FePt4 in R-3m, Al substituting for Fe, 1 in 7 | PBEsol | lattice constant a: 2.738 Å | cell parameter along the c axis: 33.46 Å | average distance from the dopant site to its 12 nearest neighbors: 2.699 Å | per-atom volume change ΔV/V0: 0.210 %
BiInNi₂O₆ in R3, rhombohedral, Sn-for-Bi substitution (Sn(Bi)), 1-in-4 replacement | r2SCAN | lattice constant a: 5.304 Å | cell parameter along the c axis: 13.61 Å | average distance from the dopant site to its 6 nearest neighbors: 2.105 Å | per-atom volume change ΔV/V0: 2.338 %
BaCaZnAs₂ in Cmc2₁, orthorhombic | PBEsol | lattice constant a: 4.315 Å | length of lattice vector b: 17.11 Å | cell parameter along the c axis: 7.030 Å | ρ_calc: 5.025 g/cm3 | average nearest-neighbor distance: 2.774 Å | minimum nearest-neighbour distance: 2.546 Å
GaAlSb₂ in Pca2₁, orthorhombic | r2SCAN | lattice constant a: 7.538 Å | length of lattice vector b: 7.538 Å | cell parameter along the c axis: 7.533 Å | ρ_calc: 5.280 g/cm3 | average nearest-neighbor distance: 2.632 Å | minimum nearest-neighbour distance: 2.624 Å
Sb₃AsS₆, 2D sheet | PBEsol | lattice constant a: 3.736 Å | length of lattice vector b: 9.942 Å | height difference Δz between the highest and lowest atoms: 5.313 Å
C54 TiSi₂, Mg-for-Ti substitution (Mg(Ti)), 1-in-12 replacement | r2SCAN | lattice constant a: 4.778 Å | length of lattice vector b: 8.258 Å | cell parameter along the c axis: 8.586 Å | average distance from the dopant site to its 10 nearest neighbors: 2.759 Å | per-atom volume change ΔV/V0: 1.151 %
CsAgO in I4/mmm, tetragonal, Pb-for-Ag substitution (Pb(Ag)), 1-in-12 replacement | HSE06 | lattice constant a: 10.51 Å | cell parameter along the c axis: 6.166 Å | average distance from the dopant site to its 2 nearest neighbors: 2.180 Å | per-atom volume change ΔV/V0: 1.989 %
3R graphite (C), substitutional S dopant (S(C)), 1-in-64 replacement | r²SCAN+rVV10 | lattice constant a: 2.463 Å | average distance from the dopant site to its 3 nearest neighbors: 1.718 Å
Ni₆HfGe₄ in P6̄m2, hexagonal, Cu-for-Ni substitution (Cu(Ni)) (11-fold site), 1-in-18 replacement | r2SCAN | lattice constant a: 6.742 Å | cell parameter along the c axis: 3.630 Å | average distance from the dopant site to its 11 nearest neighbors: 2.601 Å | per-atom volume change ΔV/V0: 0.529 %
Ni2Ge in P-62m | r2SCAN | lattice constant a: 6.443 Å | cell parameter along the c axis: 2.933 Å
YAlO₃ in R3̄c, rhombohedral, Ti-for-Y substitution (Ti(Y)), 1-in-8 replacement | r2SCAN | lattice constant a: 5.234 Å | cell parameter along the c axis: 12.71 Å | average distance from the dopant site to its 3 nearest neighbors: 2.119 Å | per-atom volume change ΔV/V0: -0.355 %
Ba3NiO4 in R-3c, Co substituting for Ni, 1 in 4 | r2SCAN | lattice constant a: 7.834 Å | cell parameter along the c axis: 16.69 Å | average distance from the dopant site to its 3 nearest neighbors: 1.817 Å | per-atom volume change ΔV/V0: 0.267 %
15R-SiC in R3m, W substituting for Si (site 4 of 5), 1 in 35 | r2SCAN | lattice constant a: 3.089 Å | cell parameter along the c axis: 37.91 Å | average distance from the dopant site to its 4 nearest neighbors: 2.033 Å | per-atom volume change ΔV/V0: 1.090 %
CaMgCu in P4/nmm | r2SCAN | lattice constant a: 4.269 Å | cell parameter along the c axis: 7.593 Å
Ga₃Al₅P₈ in R3m, rhombohedral, Zn-for-Ga substitution (Zn(Ga)) (site 1 of 3), 1-in-9 replacement | r2SCAN | lattice constant a: 3.866 Å | cell parameter along the c axis: 75.77 Å | average distance from the dopant site to its 4 nearest neighbors: 2.367 Å | per-atom volume change ΔV/V0: -0.092 %
hcp Ag in P6₃/mmc, hexagonal, substitutional Fe dopant (Fe(Ag)), 1-in-36 replacement | r2SCAN | lattice constant a: 2.894 Å | cell parameter along the c axis: 4.759 Å | average distance from the dopant site to its 12 nearest neighbors: 2.871 Å | per-atom volume change ΔV/V0: -0.532 %
Rb₂VF₄ in I4/mmm, tetragonal | r2SCAN | lattice constant a: 4.158 Å | cell parameter along the c axis: 13.83 Å
NbSiSb in P4/nmm, tetragonal, Bi-for-Sb substitution (Bi(Sb)), 1-in-8 replacement | r2SCAN | lattice constant a: 3.665 Å | cell parameter along the c axis: 8.240 Å | average distance from the dopant site to its 9 nearest neighbors: 3.070 Å | per-atom volume change ΔV/V0: 0.861 %
HgTe in F-43m, Cl substituting for Te, 1 in 16 | r2SCAN | lattice constant a: 6.586 Å | average distance from the dopant site to its 4 nearest neighbors: 3.021 Å | per-atom volume change ΔV/V0: 0.316 %
β-GaS, Ta-for-Ga substitution (Ta(Ga)), 1-in-16 replacement | r²SCAN+D3(BJ) | lattice constant a: 3.597 Å | cell parameter along the c axis: 15.52 Å | average distance from the dopant site to its 4 nearest neighbors: 2.417 Å | per-atom volume change ΔV/V0: 1.093 %
tellurobismuthite (Bi₂Te₃) | r²SCAN+D3(BJ) | lattice constant a: 4.393 Å | cell parameter along the c axis: 31.40 Å [measured: a = 4.38, c = 30.6 Å (tellurobismuthite, natural mineral, trace Se, X-ray powder diffraction)]
SrPd₄Al₈ in C2/m, monoclinic | r2SCAN | lattice constant a: 10.42 Å | length of lattice vector b: 8.900 Å | cell parameter along the c axis: 5.416 Å
Cu2ZnGeTe4 in I-42m | r2SCAN | lattice constant a: 6.027 Å | cell parameter along the c axis: 12.00 Å [measured: a = 5.954 Å (reported as stannite, Cu/Zn disorder likely, X-ray diffraction)]
NbRuPt₂ in P4/mmm, tetragonal, Co-for-Ru substitution (Co(Ru)), 1-in-8 replacement | PBEsol | lattice constant a: 3.841 Å | cell parameter along the c axis: 4.017 Å | average distance from the dopant site to its 12 nearest neighbors: 2.741 Å | per-atom volume change ΔV/V0: -0.529 %